DFT results

compound & space group & system & functional & result & experiment \\
\hline
In3N8Sc4Y & Cm & carbon-for-nitrogen substitution (site 7 of 8), 1 of 16 replaced & DFT (r2SCAN) & net spin magnetisation per cell 1 μ_B; largest local spin magnetic moment μ_spin 0.433 μ_B & - \\
Ag2Cr2Se6Ti(10-10) & P-31m & d_slab = 5.4 Å & DFT (r2SCAN) & net magnetization 0.36 Bohr magnetons per atom & - \\
GeTe & R-3m & sheet, 4 layers & r²SCAN+SOC & calculated electronic band gap 0.00 eV & bulk GeTe (amorphous): optical gap 0.7 eV (amorphous) \\
S2Se2V5 & C2/m & - & PET-OMat-S (machine-learned potential) & E_f -0.76 eV atom⁻¹ & - \\